Within r²SCAN, LiMnTe2 (P3m1) is found to have a density of 4.32 g/cm^3, a decomposition energy ΔEd (compound minus competing phases) of 175 meV/atom, a cohesion energy of 2.91 eV per atom and a N(EF) of 0.46 per eV per atom. Within r2SCAN+rVV10, Tl3I2Br (Cmmm) is found to have a vertical energy spacing from the valence band edge to the next band below of 0.11 eV, a minimum CB to CB+1 separation ΔE_min around the CBM of 0.65 eV and a minimum splitting between the top two valence bands near the VBM of 0.09 eV. K4CuO2I (Ama2) was studied in r²SCAN, where its formation enthalpy equals -1.25 eV per atom. Within HSE, CuMgVO4 (Cmcm) is found to have a calculated band gap Eg of 2.63 eV. Within HSE, AgMoO2(AsO4) (P212121) is found to have a calculated direct band gap of 3.39 eV. Within Boltzmann equation in PET-OMAD, on a structure that the potential relaxed and DFT didn't, RbP2N3F2 (Fdd2) (temperature: 300) is found to have an average κL at 300 K (MLIP, BTE) of 2.02 W m-1 K-1, a κph at 300 K along the most thermally conductive direction, from the BTE using a machine learning potential (MLP) of 2.47 W m-1 K-1, a Boltzmann-transport lattice thermal conductivity κl along the poorest-conducting direction at 300 K from a machine-learned force field of 1.46 W m-1 K-1, a MLIP-based Boltzmann-transport lattice thermal conductivity anisotropy (highest/lowest direction) at 300 K of 1.69, a κL,avg (300 K, isotopically pure, BTE, MLIP) of 2.02 W m-1 K-1 and a phonon ⟨Γ/ω⟩ at 300 K (MLIP, BTE) of 2.4 %. Ca2La3Ge3 (P63/mcm) was studied in r²SCAN, where its volume per atom equals 29.4 Å^3/atom. Within G₀W₀@r2SCAN, trigonal yttrium oxysulfide (start: r²SCAN) is found to have a minimum direct gap minus fundamental gap from G0W0 on top of r2SCAN of 0.10 eV. Within DD-r2SCANH with spin-orbit coupling, Sr2HgO2Cl2 (C2/m) is found to have a difference between the lowest direct and fundamental band gaps (E_dir − Eg) in DD-r2SCANH of 0.41 eV. Na3Cu3P2 (R-3m) was studied in r2SCAN+rVV10, where its formation enthalpy equals -0.38 eV per atom. TlMo3Se3 (P63/m) was studied in r²SCAN, where its formation enthalpy equals -0.59 eV per atom. spinel CuIr2S4 was studied in r²SCAN, where its smallest principal value of ħω_p equals 2.26 eV, its solar absorptance αs (flat surface) equals 65 %, its visible light transmission (VLT) at 200 nm film thickness equals 1 % and its second-highest principal plasma energy divided by the highest equals 1. SrMg8Pt (P4/m) was studied in r²SCAN, where its bandwidth of hyperbolic dispersion equals 0.00 eV, its metric chroma (C*) equals 3, its lightness L* equals 88, its a* (redness/greenness) equals 2, its color coordinate b* equals 2 and its smallest principal value of ħω_p equals 4.93 eV. Within GGA-PBEsol, ZrRuSi3 (I4mm) is found to have a mean linear thermal expansion coefficient at 300 K (full QHA, PBEsol) of 11.2 ppm/°C and a proportion of the expansion from γ > 0 modes offset by γ < 0 modes at 300 K in PBEsol of 0.0 %. NaLiMg2F6 (R3) was studied in GGA-PBEsol, where its clamped-ion dielectric permittivity ε(∞) equals 2.00, its lowest zone-center optical phonon frequency equals 132 cm^-1, its frequency of the highest optical mode at the Γ point (LO–TO splitting included) equals 588 cm^-1 and its Pekar factor 1/ε∞ − 1/ε_0 equals 0.361. Be(BF4)F (P21) was studied in r2SCAN+rVV10, where its static k value equals 3.5. Within HSE, BaBrCl (barium bromide chloride) (F-43m) is found to have a calculated band gap Eg of 6.33 eV. In2HfCl6 (P-3m1) was studied in DD-r2SCANH with spin-orbit coupling, where its calculated band gap Eg equals 4.72 eV. Sn2TeBr2 (R-3m) was studied in rev-vdW-DF2, where its magnetic moment equals 0.00 Bohr magnetons per atom. Within an independent-particle absorption spectrum (r2SCAN+rVV10, shifted to HSE06's gap), BaCuScTe3 (Cmcm) is found to have a double refraction for 589 nm light of 0.810, a n at 589 nm of 3.67 and a calculated energy of the absorption threshold above the fundamental gap of 0.44 eV. NaBCl4 (I41/a) was studied in r2SCAN+rVV10, where its formation enthalpy equals -1.44 eV per atom. Within Boltzmann equation in r2SCAN+D4, AlSiTe3 (P-31m) (temperature: 300) is found to have an average lattice thermal conductivity at 300 K from the Boltzmann transport equation with r2SCAN of 4.67 W m-1 K-1, a lattice thermal conductivity along the least conductive direction at 300 K (BTE, r2SCAN) of 1.00 W m-1 K-1 and a proportion of κL due to wave-like phonon tunnelling at 300 K (Boltzmann equation, r2SCAN) of 3 %. BaHF (barium hydride fluoride) (P4/nmm) (compare: mixture) was studied in RPBE, where its volume V from the Hammer–Hansen–Nørskov functional (RPBE) equals 19.09 Å^3/atom and its formation energy computed using the RPBE functional equals -2.053 eV per atom. When V2O5 (Pmmn) is measured, the electronic permittivity is 4. Within r²SCAN, V2O5 (vanadium pentoxide) (Cmcm) is found to have a clamped-ion dielectric permittivity ε(∞) of 6.92, a lowest zone-center optical phonon frequency of -387 cm^-1 and a frequency of the highest optical mode at the Γ point (LO–TO splitting included) of 1036 cm^-1. Within GGA-PBEsol, Ca2MgHg (Fm-3m) is found to have a volume per atom of 27.3 Å^3/atom. Within r²SCAN, orthorhombic perovskite praseodymium gallate is found to have a pressure coefficient of the mean refractive index of -0.74 10⁻³ per GPa, a largest stress-optical coefficient of 3.52 per TPa, a highest AO figure of merit for longitudinal acoustic waves of 0.76 10⁻¹⁵ s³/kg and a maximum Brillouin figure of merit n⁷p²/(ρv) of 9.1 10⁻⁹ m² s/kg. Ti3NiN (I4/mcm) was studied in r2SCAN+rVV10, where its formation enthalpy equals -1.03 eV per atom. Li2BeSiO4 (lithium beryllium silicate) (I-42m) was studied in r²SCAN, where its formation enthalpy equals -2.75 eV per atom. KSnGeH (P3m1) was studied in DD-RSH-CAM with spin-orbit coupling, where its calculated DD-RSH-CAM direct–fundamental gap difference Eg,dir − Eg equals 0.00 eV. Within r2SCAN+rVV10, K4HfTe3Cl2 (C2/m) is found to have a calculated band gap Eg of 1.61 eV. Within HSE, InOBr (Pmmn) is found to have a calculated direct band gap of 3.51 eV. Li2LaIn (Fm-3m) was studied in r²SCAN, where its formation enthalpy equals -0.41 eV per atom.